Within DFT (r2SCAN), a neutral missing zinc atom (site 1 of 2) in CdHgZnSe3 in P1 (24-atom simulation cell, with respect to the elemental phases) (remark: doubtful: it includes the strain energy of another functional's geometry) is found to have a formation energy of 3.27 eV. The (100) face of BaPdSiGe2 in I4mm (9.0 Å slab) was studied in MACE-MPA-0 (machine-learned potential), where its surface energy equals 0.62 J/m². Within DFT (PBEsol), the (100) face of In2BPAs2 in Imm2 (7.6 Å slab) is found to have a surface energy of 0.38 J/m². Within DFT (r2SCAN), Sc2AuAl3 in R-3m is found to have a density of states within about 0.4 eV of the Fermi level of 0.662 states/eV per atom. Within r2SCAN+D3(BJ), a sheet of MnS6F2 in C2/m (2-layer) (remark: not the ground state) is found to have a magnetic moment of 0.56 μB per atom. Within DFT (r2SCAN), the (100) face of AlB2N2P in I-4m2 (4.5 Å slab) is found to have a mean distance to the nearest neighbour of 1.678 Å, a distance between the film's outermost nuclei of 3.560 Å and a shortest distance between two atoms of 1.505 Å. Within r2SCAN+rVV10, N substituting for O (next to 2 Ta) in Ba2TaRuO6 in P4/mmm (1 in 24) is found to have a density of states within about 0.4 eV of the Fermi level of 0.200 states/eV per atom, a spin polarisation near the Fermi level of -58.00 %, a net spin moment of the cell of 5 μB and a largest spin moment on one atom of 0.804 μB. Within DFT (r2SCAN), Er substituting for Zr (4-fold site) in Zr3GeO8 in I-42m (1 in 12) is found to have a net spin moment of the cell of 4 μB and a largest spin moment on one atom of 3.165 μB. Within hybrid DFT (HSE06), a neutral Cd vacancy (site 4 of 6) in Cd3SeTe2 in Cm (36-atom cell) (remark: doubtful: the run may have ended in a false, metastable or unconverged electronic or spin state) is found to have a theoretical widest gap near the Fermi level of 1.394 eV and a theoretical gap between filled and empty levels of 0.000 eV. A neutral missing oxygen atom (next to 1 Ta and 2 V) in VTaO4 in I-4m2 (30-atom simulation cell, with respect to the elemental phases) was studied in hybrid DFT (HSE06) (remark: doubtful: it includes the strain energy of another functional's geometry), where its formation energy equals 5.87 eV. The (010) face of MgCu2SiSe3Te in Cm (4.1 Å slab) was studied in HISS, where its theoretical band gap equals 2.90 eV. The (010) face of W2NiB2 in Immm (4.5 Å slab) was studied in DFT (r2SCAN) (remark: doubtful), where its work function equals 4.98 eV. Within optB88-vdW, magnesium replacing zirconium in ZrS in P4/nmm (25% Mg doping) is found to have a density of states within about 0.4 eV of the Fermi level of 0.376 states/eV per atom. Within HSE03, Pd3B in Pnma is found to have a density of states within about 0.4 eV of the Fermi level of 0.291 states/eV per atom. A neutral missing ruthenium atom in Nb2Ru in I4/mmm (supercell of 27 atoms, under ruthenium-rich conditions) was studied in PET-MAD-S 1.6 (machine-learned potential), where its formation energy equals 2.20 eV. Hafnium replacing titanium (site 2 of 3) in Ti4Pt3 in R-3 (1 of 16 replaced) was studied in hybrid DFT (HSE06), where its density of states within about 0.4 eV of the Fermi level equals 0.687 states/eV per atom.